First-principles data

r2SCAN+U predicts that indium manganite (MnInO3) in P6_3/mmc has an In quadrupolar coupling constant CQ (absolute value) of 191 MHz and a highest pure quadrupole resonance frequency of indium of 31.8 MHz.